Computed values

Crystal; Symmetry; System; Functional; Remark; Cohesive energy per atom [eV/atom]; experiment
IrGe; Pnma; -; r2SCAN; -; 5.82; -
full-Heusler Ni2MnSn; -; -; r2SCAN+rVV10; -; 4.45; -
AuCu3-type YbIn3; -; -; r2SCAN+rVV10; -; 3.05; -
rutile SnO2; P42/mnm, no. 136; at the r²SCAN equilibrium geometry; diffusion Monte Carlo; -; 5.01; cohesive energy 1381.1 kJ/mol (standard enthalpy of atomisation at 298 K)
L12 UAl3; -; -; r2SCAN+rVV10; -; 4.56; -
spherocobaltite (CoCO3); -; -; r2SCAN; -; 5.56; -
LiCa3OsO6; R-3c; -; r2SCAN; -; 5.52; -
alpha-NaVO3; -; at the r²SCAN equilibrium geometry; diffusion Monte Carlo; -; 5.12; -
Cs2ZnGe3S8; P21/c, no. 14; -; r2SCAN; it relaxed far from the starting structure; 3.58; -
RbBa2P5O15; Pc, no. 7; -; r2SCAN; -; 5.47; -
EuWO4; I41/a; -; r2SCAN+rVV10; -; 6.60; -
KB3O5; P21/c, no. 14; -; r2SCAN+rVV10; -; 6.40; -
wurtz-stannite Cu2CdSiS4; -; -; r2SCAN; -; 3.80; -
C14 CaMg2; -; -; r2SCAN+rVV10; -; 2.08; -
bertrandite Be4Si2O7(OH)2; -; -; r2SCAN+rVV10; -; 5.97; -
thorianite (ThO2); -; -; r2SCAN; -; 8.07; cohesive energy 7.95 eV per atom (cubic, atomization enthalpy at 298 K, thermochemical cycle)